Compound; Theory; Result
Co Σ11(113) GB + N_i (site 1, 2× supercell); r2SCAN; "E_seg per defect -0.555 eV; grain boundary excess energy 0.133 J/m^2"
a Σ19(331) grain boundary in Cu with S for its tight atom, in a 2-fold cell; PET-MAD (a learned potential); "E_seg per defect -0.497 eV; grain boundary excess energy 0.626 J/m^2; excess volume Vex 0.725 Å"